DFT results

SbO + Br⁻ channel of DEA to gaseous SbOBr / PBE0-D3(BJ)//ωB97X-D3(BJ) (remark: not checked against measurements) / thermochemical threshold at 0 K -0.34 eV
amorphous multicomponent oxide with In, Ga and Zn cations in a mole ratio of 1:2:1, In atom (bonded to 5 O; 3.48 Å from the defect) at an O vacancy (charge 0; the missing O was bonded to 1 In, 2 Ga and 1 Zn; nearest metals Ga at 1.6 Å, In at 1.6 Å, Zn at 1.9 Å, Ga at 3.2 Å and Ga at 3.2 Å) / LAK on r2SCAN geometries (remark: such values missed their lab check, which had only other elements; a learned potential made the glass; includes a lasting rearrangement of the glass; the sign means little, as η is near 1) / ¹¹⁵In nuclear quadrupole coupling constant (C_Q) 243 MHz
methylated a-SiO₂ slab modeling SiOCH, bearing 2.8 Si-CH₃ groups and 1.4 OH groups per nm², reaction O-H* + Ru(C6H6)(chd) → O-Ru(C6H6)(chd·H)* (Ru(C6H6)(chd) = (benzene)(1,3-cyclohexadiene)ruthenium) at a full inhibitor layer of (dimethylamino)trimethylsilane (bound by SiMe3(NMe2) + H* → SiC3H9* + C2H7N; 0.7 per nm²), surface cell area 1.45 nm² / r2SCAN+rVV10 (remark: one patch of a glass that a learned potential made; the slab may have a lower form) / reacting H-C distance at the transition state 1.47 angstrom / reacting Ru-O distance at the transition state 2.18 angstrom / reacting O-H distance at the transition state 1.15 angstrom / reacting Ru-C distance at the transition state 3.40 angstrom
gas-phase reaction Al(CH3)Cl2 → AlCl + CH3Cl / RPBE//PBE0-D3(BJ) (remark: not checked against measurements) / molar reaction enthalpy at 298 K 260.9 kJ/mol
bimolecular oxidative-addition reaction between Ni(CO)₃(g) and SiH₂Cl₂(g) producing Ni(SiH₂Cl)Cl(CO)₃(g) / ωB97X-D3(BJ) (remark: a species has a lower, rearranged form; the path may end in a higher isomer of the product) / net atomic charge of Ni in the product from Hirshfeld population analysis -0.04 e
the gas-phase dissociative ionization e⁻ + SnO(OH)2 → Sn(OH)2 + O⁺ + 2 e⁻ / r2SCAN-D4//ωB97X-D3(BJ) (remark: not checked against measurements) / thermochemical threshold at 0 K 16.22 eV
DB_N (back bonds to two Si) near the Si(001)/SiO₂ interface (nitrided SiO₂), 1.9 Å into the amorphous SiO2 from interface 2, total charge 0, reaction: N-H + H′2 → N-H′ + HH′ / HISS (remark: one path at one site in one model; the same calculation in HSE06 missed its lab check) / relative energy of the initial configuration (zero: neutral passivated defect alone + gaseous H₂) 0.05 eV / ΔE_TS relative to a lone neutral passivated DB and H₂ gas 3.86 eV / energy of the final configuration relative to an isolated uncharged passivated centre and one H₂ molecule in vacuum 0.05 eV
wurtzite ZnO with Mg on 33.3% of the cation sites, (0001) film at +3% biaxial strain, one quasi-random Zn32Mg16O48 cell, single domain / r2SCAN+rVV10 (remark: this method missed its lab check) / piezoelectric strain coefficient d33,f of a clamped thin film, normal to the film plane 19.41 pm/V
monoclinic zirconium dioxide in P2₁/c, substitutional chlorine on the oxygen site, charge 0, spin 1/2, on the O site with 3 Zr at a mean 2.09 Å, about C1 symmetry, nucleus: Zr with 6 O at 2.10 to 2.27 Å and 1 Cl at 2.44 Å, with the most spin / DD-PBE0 on HSE06 geometries (remark: hardly checked against measurements for such a metal; the orbital term is left out, and may be large; the isotropic part lacks core polarization) / ⁹¹Zr anisotropic hyperfine coupling constant b (A∥ = a + 2b) -10.4 MHz
non-crystalline InGaZnO₄ carrying 6.9 OH per nm² of surface, surface Zn atom (bonded to 3 O, and to N of the adsorbate; 1.0 Å below the adsorbate-free surface's top heavy atom) beside intact adsorbed SiMe2(NMe2)2, surface coverage 0.86 nm⁻² / PBEsol ΔSCF on r2SCAN+rVV10 geometries (remark: its lab check passed, but had no case like this; one small patch, and a learned potential made the glass; the surface is metastable, as it has a lower form; a bond of the surface opens) / Zn 2p3/2 relative binding energy (substrate line set to zero) -0.03 eV
subsurface interstitial F under the Ni/Si-terminated NiSi(111) surface, axes b < a < c, the most weakly bound atom of an adsorbed layer of 10.4 F atoms/nm² (8 per cell), with the others left on the surface, most stable site up to 2.15 Å deep / r2SCAN+rVV10 on rescaled rev-vdW-DF2 geometries (remark: the same calculation in rev-vdW-DF2 missed its lab check on pure metals; metastable, as a structure with another adatom moved lies lower; reference state: metastable, as a structure with a displaced host atom lies lower) / energy relative to adsorbed F 3.27 eV
gaseous SnF(dmamp)⁺, doublet, cation of: (1-dimethylamino-2-methyl-2-propoxo)fluorotin / ωB97X-D3(BJ) / R_Sn–F 1.904 angstrom / R_Sn–O 1.953 angstrom / R_Sn–N 2.224 angstrom / angle between the Sn–F and Sn–N bonds 100 deg / angle between the Sn–F and Sn–O bonds 110 deg / angle between the Sn–N and Sn–O bonds 85 deg
bare Ru(0001), reaction HfCp(NMe2)3 → Hf(C5H5)(NMe2)2* + NMe2* (HfCp(NMe2)3 = (cyclopentadienyl)tris(dimethylamido)hafnium) at a full inhibitor layer of aniline (bound by aniline → C6H6N* + ½ H2; 1.9 per nm²), 1.57 nm² cell / rev-vdW-DF2//r2SCAN+rVV10 (remark: not checked against measurements) / reaction energy with the products still adsorbed, referenced to the separated reactants -0.39 eV
(001)-(2×1) surface of Si, clean away from the reaction site, reaction CH3* + H* → CH4(g) (recombinative desorption) at the two atoms of one dimer (Si-CH3 and Ge-H), 2.36 nm² supercell / r2SCAN+rVV10 (remark: this method missed its lab check on barriers; a higher saddle may lie on the way; other bonds change too; the surface rearranged as it relaxed) / forward activation energy 2.33 eV / reverse activation energy from the adsorbed products 1.06 eV
nitrogen substituting for oxygen in amorphous indium gallium zinc oxide (In:Ga:Zn = 4:2:3), original local environment of the O site: 1 Ga at 1.88 Å, 2 Zn at 2.05 and 2.06 Å, 1 In at 2.41 Å / hybrid DFT (HSE06) (remark: a learned potential made the glass; not checked against measurements, and a related check on crystals missed; one site in one model) / reaction energy E_r for occupying the vacant O site from ½N₂ (charge state going from 0 to -1, electron chemical potential at the CBM, negative if downhill) -0.67 eV / reaction energy E_r for occupying the vacant O site from ½N₂ (charge state going from +2 to -1, electron chemical potential at the CBM, negative if downhill) -1.11 eV
non-crystalline Al₂O₃ carrying 7.2 OH per nm² of surface, N atom (bonded to 2 C and Si; accepting an H bond from O) of intact adsorbed SiMe2(NMe2)2, surface coverage 0.90 nm⁻² / PBEsol ΔSCF on r2SCAN+rVV10 geometries (remark: its lab check passed, but had no case like this; one small patch, and a learned potential made the glass; the surface is metastable, as it has a lower form) / N 1s binding energy (referenced to the vacuum level of the adsorbate-free surface, calibrated to one measured line) 404.70 eV
free pair of neutral hydrogen and zirconium atoms, lowest state identified, spin-unrestricted SCF / scalar-relativistic r2SCAN / expectation value of the S² operator with the atoms 1.2 Å apart 3.76 / expectation value of the S² operator with the atoms 1.3 Å apart 3.76 / expectation value of the S² operator with the atoms 1.4 Å apart 3.76 / expectation value of the S² operator with the atoms 1.5 Å apart 3.76
clean TiN(100), reaction Ru(chd)(CO)3 → C9H7O3Ru* + H* (by C-H scission, on the surface's metal atoms; Ru(chd)(CO)3 = tricarbonyl(1,3-cyclohexadiene)ruthenium) at a full inhibitor layer of acetic acid (bound by AcOH → C2H3O2* + ½ H2; 5.6 per nm²), surface cell area 1.78 nm² / optB88-vdW//r2SCAN+rVV10 (remark: not checked against measurements; from a constrained structure, not a true saddle; its electronic state is in doubt) / E_TS − E_IS, with the adsorbed state as initial state (IS) 3.98 eV
Mo(110)-(2×1)-O (θ = 1/2, 3-fold hollow sites), surface O atom (bonded to 3 Mo, and to Ga of the adsorbate; 0.1 Å above the adsorbate-free surface's top heavy atom) beside intact adsorbed GaMe3, surface coverage 0.89 nm⁻² / PBEsol ΔSCF on r2SCAN+rVV10 geometries (remark: its lab check passed, but had no case like this; at best metastable, as a reacted form is lower) / O 1s core-level binding energy relative to E_F (calibrated against one experimental peak) 530.84 eV
gas-phase ion-pair formation e⁻ + SbH2(SiMe3) → SbH2⁻ + SiMe3⁺ + e⁻ / B2GP-PLYP-D3(BJ)//ωB97X-D3(BJ) (remark: not checked against measurements) / thermochemical threshold at 0 K 7.53 eV
the gas-phase dissociative electron attachment e⁻ + TiF3 → TiF2⁻ + F / r2SCAN-D4//ωB97X-D3(BJ) (remark: not checked against measurements) / thermochemical threshold at 0 K 5.62 eV
gas-phase dissociative ionization e⁻ + ZrMeF3 → ZrF3 + CH3⁺ + 2 e⁻ / CCSD(T)//ωB97X-D3(BJ) (remark: not checked against measurements) / thermochemical threshold at 0 K 12.96 eV
Ga₂O₃ (amorphous), H atom (neighbours Ga at 1.69 Å (which has 4 O), Ga at 1.69 Å (3 O); nearest O at 2.52 and 2.60 Å) at an O vacancy holding one H (charge 0; as H on metal; the missing O was bonded to 3 Ga; nearest metals Ga at 1.7 Å, Ga at 2.0 Å, Ga at 2.2 Å, Ga at 3.0 Å and Ga at 3.4 Å) / HSE06 on r2SCAN geometries (remark: a learned potential made the glass; this form is never the stable one in HSE06) / site-projected s spin magnetisation (PAW sphere) 0.028 electrons
wurtzite GaN co-doped with Zn (8.33% of cation sites) and Hf (8.33% of cation sites), fully relaxed, single Ga₄₀Zn₄Hf₄N₄₈ SQS, single domain / DFT-LDA (remark: not checked against measurements) / elastic stiffness C11 332 GPa / elastic stiffness C12 141 GPa / elastic stiffness C13 112 GPa / elastic stiffness C33 340 GPa / elastic stiffness C44 84 GPa
gas-phase reaction Al(CH3)BrCl → Al(CH3)Br + Cl / PBE0-D3(BJ) (remark: not checked against measurements) / molar reaction enthalpy at 298 K 480.7 kJ/mol / reaction entropy at 298 K and 1 bar 129 J/(mol K)
La-doped m-ZrO₂ (P21/c), 12.5 cat% La, with 3.12% compensating O vacancies, polar-phase (001) in-plane lattice, ε_∥ = -2%, this phase in its lowest-energy epitaxial orientation, single quasirandom Zr₂₈La₄O₆₂ supercell / DFT (PBEsol) (remark: not checked against measurements) / shortest pseudocubic lattice parameter 5.025 angstrom / b_pc (a_pc ≤ b_pc ≤ c_pc) 5.152 angstrom / longest pseudocubic lattice parameter 5.460 angstrom
gas-phase dissociation GaMe2(NH2)⁺ → GaMe(NH2) + CH3⁺ / ωB97M-V//ωB97X-D3(BJ) (remark: not checked against measurements) / dissociation energy at 0 K 4.44 eV
the gas-phase dissociative electron attachment e⁻ + Me2S2 → CH3SSCH2 + H⁻, parent molecule: dimethyl disulfide / r2SCAN-D4//ωB97X-D3(BJ) (remark: not checked against measurements) / thermochemical threshold at 0 K 3.15 eV
rs-GaN with 16.7 cation% Sc, fully relaxed, single Ga₄₀Sc₈N₄₈ SQS / HSE06 on r2SCAN+rVV10 geometries (remark: the same calculation in r2SCAN+rVV10 missed its lab check) / energy relative to the wurtzite phase 658.9 meV per formula unit
protolytic cleavage of a ligand from WCl₅ by (CH₃)₂NNH₂ yielding W(CH₃N(CH₃)NH)Cl₄ and HCl in the gas phase / r2SCAN-D4//ωB97X-D3(BJ) (remark: the same calculation in ωB97M-V missed its lab check on transition metals' reaction enthalpies; strong spin-orbit coupling is left out) / ΔH of reaction at 298 K -49.0 kJ/mol
first transition state in the aqueous cleavage of the Si-H bond of Si(GeH3)(SiH3)2-H (a cluster model of SiGe) by F⁻, 3 further explicit waters, etchant at 1 mol/L, associative path; at this point: Si-F forms / B3LYP-D4/C-PCM / distance between the central Si and the leaving H 1.484 angstrom / magnitude of the unstable-mode frequency 95 1/cm / interatomic distance r(Si-F) for the developing bond 2.152 angstrom / ∠(forming bond, bond to LG) 81 deg
a 4-atom W cluster on bare TaC(100), unreacted with the surface / r2SCAN+rVV10 (remark: this method missed its lab check) / energy of the heaped or upright form less the flat-lying form 2.82 eV